Q: What does HSE06 ΔSCF on r2SCAN geometries give for an O atom (neighbours Zn at 2.01 Å (which has 4 O), In at 2.11 Å (5 O), In at 2.17 Å (7 O), In at 2.30 Å (6 O); 2.51 Å from the defect) at an O vacancy (charge +2; the missing O was bonded to 2 In and 1 Zn; nearest metals Zn at 2.0 Å, In at 2.4 Å, In at 2.5 Å, In at 3.4 Å and In at 3.5 Å) in amorphous 5:1:3 indium-gallium-zinc oxide (remark: not checked against measurements; a learned potential made the glass; without the cell's charged background, about 0.2 eV higher per unit of positive charge)?
A: The O 1s binding energy relative to the average for oxygen in the defect-free film is 0.35 eV.

Task: estimate the ωB97X-D3(BJ) result for gaseous Al(SH)⁻ (doublet, anion of: (sulfanyl)aluminium) (remark: more diffuse functions might bind the anion more).
Answer: charge on the Al atom from Hirshfeld population analysis (HPA) -0.57 e, SH group Hirshfeld charge -0.43 e, Hirshfeld spin on Al 0.90 and Hirshfeld spin population on the sulfanyl ligand 0.10

Task: estimate the PBEsol + transition-state theory with r2SCAN vibrations result for a Si-site vacancy (V_Si) in TiSi2 (titanium disilicide) [Cmcm, orthorhombic] (remark: the same calculation in r2SCAN missed its lab check on diffusion in compounds).
Answer: log10(D_defect,b / cm² s⁻¹) at 300 °C -15.9

Q: What does r2SCAN-D4//ωB97X-D3(BJ) give for the product complex of the gas-phase ligand exchange TaCl5 + Al(C2H5)3 → Ta(C2H5)Cl4 + Al(C2H5)2Cl (singlet) (remark: not checked against measurements)?
A: The H(298 K) − ΣH(free reactants, 298 K) is -117.3 kJ mol⁻¹.